Computed values

zinc-blende InP, uniaxially strained by +2% along [111]
functional: HSE06
computed lowest direct bandgap: 1.145 eV
measured: unstrained InP (cubic (-43m), F-43m): band gap = 1.35 eV